Simulation summary

Crystal & System & Method & Remark & Result \\
\hline
Cl diffusion along the coincidence interface of Mo(110) with bcc Ta(110) & 9:8 interface supercell, azimuthal rotation 19.5°, misfit strain of 1.1% and 1.1% taken up by Ta & PBEsol & the same calculation in r2SCAN missed its lab check; an idealized interface; metastable, as the host can rebuild around the defect; the defect probably lies lower away from the interface; an atom of the conductor has entered the other material & Cl interstitial/interstitialcy migration energy, [$\bar{1}$11] direction 0.61 eV; Cl interstitial/interstitialcy migration energy, [1$\bar{1}$2] direction 0.61 eV \\
Cl diffusion along the coincidence interface of Cu(111) with Al-terminated α-Al2O3(0001) & matched at 13:4 surface cells, rotated by 13.9°, Al2O3 strained by -4.2% and -4.2% & r2SCAN & this method missed its lab check; an idealized interface; metastable, as the host can rebuild around the defect; the cell's two interfaces act on each other across the thin layer & Cl interstitial/interstitialcy migration energy, [$\bar{1}$01] direction 0.85 eV; Cl interstitial/interstitialcy migration energy, [1$\bar{2}$1] direction 0.85 eV \\